compound  functional  relative energy (quartz form = 0) [kJ/mol per T]
ATS-type BPO4 at 400 K and 2 bar  PBE-D3(BJ)  2.84
SiO2 with ATO topology at 315 K and 4 bar  PBE-D3(BJ)  8.5
CAN-structured AlPO4 molecular sieve under 3 bar at 325 K  PBE-D3(BJ)  10.4
GaPO4 in the laumontite (LAU) framework at 1 bar and 270 K  PBE-D3(BJ)  11.9
STF-framework GeO2 at a temperature of 395 K and a pressure of 8 bar  PBE-D3(BJ)  14.9